Computed values

| Compound | Symmetry | Theory | NN Co–Ge separation [Å] | Fe–Fe nearest-neighbor distance [Å] |
|---|---|---|---|---|
| Fe2CoGe | P4/mmm | r2SCAN | 2.55 | 2.55 |